Computed values

LAK on r2SCAN geometries predicts that an O atom (bonded to 1 In, 1 Ga and 2 Zn; to 1 In, 1 Ga and 1 Zn without the defect; 3.71 Å from the defect) at an O vacancy holding one H (charge +1; as H on metal; the missing O was bonded to 1 Ga and 2 Zn; nearest metals Zn at 1.8 Å, Zn at 2.6 Å, Ga at 3.5 Å, Zn at 3.6 Å and Zn at 3.6 Å) in InGaZnO4 in the amorphous state (remark: such values missed their lab check; a learned potential made the glass; includes a lasting rearrangement of the glass) has a quadrupole coupling C_Q of ¹⁷O of 2.94 MHz.